Computed values

Compound, Symmetry, Case, Functional, Remark, Result
MnAgAl₂(110) surface, P4/mmm, 7.9 Å film, MS-B86bl, doubtful: it includes the strain energy of another functional's geometry, specific surface energy 1.40 J/m²
Ta₂Ni₃, P4/nmm, -, LDA, -, DOS near EF (about ±0.2 eV) 0.515 states/eV per atom
Y₂ZnSnN₄, Pm, -, PBEsol, -, average volume per atom 15.5 A^3/atom
NiBi₂F₈, -, "Sn_Bi center in a sheet, 1 in 6", PBEsol, not the ground state; doubtful, ionization potential (IP) 6.47 eV
BiAlB₂O₆, C2, "F_O center (site 2 of 3), 1 in 24", r²SCAN, doubtful: it relaxed to a cell whose proportions differ from the given one's by over 8%, M_tot per cell 1 Bohr magnetons; largest atomic spin magnetic moment 0.162 Bohr magnetons
CsRbTl2I4, P2/m, "neutral Tl vacancy (site 2 of 2), 32-atom cell", LDA, -, M_tot per cell 0.903 Bohr magnetons; largest atomic spin magnetic moment 0.071 Bohr magnetons
Ni₃Fe(100) surface, P4/nmm, 4.9 Å film, BLYP, -, workfunction 3.81 eV
ZrSe2, R-3m, -, r2SCAN+D3(BJ), -, elastic constant C44 3.99 GPa; νH 0.282